Simulation summary

r2SCAN meta-GGA predicts that Ho₆O₁₂Pu (R3̄, no. 148) (remark: 4f moments left out; the magnetic order is undecided) has a highest magnetic moment on any atom of 2.05 Bohr magnetons, a magnetisation μ0M of 0.09 T and an energy change from FM to the most stable non-FM ordering of 0.0 meV per magnetic atom.
r2SCAN meta-GGA predicts that BaFeN2 (Cmce) has a highest magnetic moment on any atom of 2.51 Bohr magnetons, a magnetisation μ0M of 0.00 T and an energy change from FM to the most stable non-FM ordering of -163 meV per magnetic atom.
r2SCAN meta-GGA predicts that Ti3Ru (Fm-3m) has a highest magnetic moment on any atom of 1.23 Bohr magnetons, a magnetisation μ0M of 0.53 T, a modulus of the electron spin polarization P(EF) of 1 % and an energy change from FM to the most stable non-FM ordering of 21 meV per magnetic atom.
r2SCAN meta-GGA predicts that Mn5PdS8 (C2/m) (remark: the magnetic order is undecided) has a highest magnetic moment on any atom of 3.91 Bohr magnetons, a magnetisation μ0M of 0.00 T, a modulus of the electron spin polarization P(EF) of 0.00 % and an energy change from FM to the most stable non-FM ordering of -45 meV per magnetic atom.
r2SCAN+rVV10 gives Gd₅Ni₂Sb (I4/mcm, no. 140) a highest magnetic moment on any atom of 7.38 Bohr magnetons, a magnetisation μ0M of 2.31 T, a modulus of the electron spin polarization P(EF) of 43 % and an energy change from FM to the most stable non-FM ordering of 15 meV per magnetic atom.
r2SCAN+U gives BBaCuO₅Tb (P4bm, no. 100) (remark: 4f moments left out) a highest magnetic moment on any atom of 0.59 Bohr magnetons, a magnetisation μ0M of 0.00 T and an energy change from FM to the most stable non-FM ordering of -179 meV per magnetic atom.
r2SCAN meta-GGA predicts that CuNpTe₂ (P2₁/c, no. 14) has a highest magnetic moment on any atom of 3.86 Bohr magnetons, a magnetisation μ0M of 0.43 T and an energy change from FM to the most stable non-FM ordering of 4 meV per magnetic atom.
r2SCAN+U gives F₆MgNiRb (Imma, no. 74) a highest magnetic moment on any atom of 0.89 Bohr magnetons, a magnetisation μ0M of 0.00 T and an energy change from FM to the most stable non-FM ordering of -32 meV per magnetic atom.
r2SCAN meta-GGA gives Ca₃IrO₆ (P2₁/c, no. 14) a highest magnetic moment on any atom of 1.18 Bohr magnetons, a magnetisation μ0M of 0.00 T and an energy change from FM to the most stable non-FM ordering of -34 meV per magnetic atom.
r2SCAN+U+rVV10 gives MoO₆V₃ (R3, no. 146) a highest magnetic moment on any atom of 1.59 Bohr magnetons, a magnetisation μ0M of 0.00 T and an energy change from FM to the most stable non-FM ordering of -67 meV per magnetic atom.
r2SCAN meta-GGA gives FeSiU (Pnma, no. 62) (remark: the magnetic order is undecided) a highest magnetic moment on any atom of 2.05 Bohr magnetons, a magnetisation μ0M of 0.12 T and a modulus of the electron spin polarization P(EF) of 12 %.
r2SCAN meta-GGA predicts that CaPr₂ (I4/mmm, no. 139) (remark: 4f moments left out; the magnetic order is undecided) has a highest magnetic moment on any atom of 0.08 Bohr magnetons, a magnetisation μ0M of 0.01 T, a modulus of the electron spin polarization P(EF) of 6 % and an energy change from FM to the most stable non-FM ordering of 1 meV per magnetic atom.
r2SCAN meta-GGA gives Se₄Yb₂Zn (Fd3̄m, no. 227) a highest magnetic moment on any atom of 0.64 Bohr magnetons, a magnetisation μ0M of 0.00 T and an energy change from FM to the most stable non-FM ordering of -18 meV per magnetic atom.
r2SCAN meta-GGA predicts that Ir₂O₉Ra₃ (R3̄c, no. 167) has a highest magnetic moment on any atom of 0.95 Bohr magnetons, a magnetisation μ0M of 0.00 T and an energy change from FM to the most stable non-FM ordering of -76 meV per magnetic atom.
r2SCAN meta-GGA predicts that CoRu₃ (P6₃/mmc, no. 194) has a highest magnetic moment on any atom of 1.34 Bohr magnetons, a magnetisation μ0M of 0.00 T, a modulus of the electron spin polarization P(EF) of 0.00 % and an energy change from FM to the most stable non-FM ordering of -36 meV per magnetic atom.
r2SCAN meta-GGA predicts that Sb₃Se₆Si (R3, no. 146) has a highest magnetic moment on any atom of 0.21 Bohr magnetons, a magnetisation μ0M of 0.00 T and an energy change from FM to the most stable non-FM ordering of -21 meV per magnetic atom.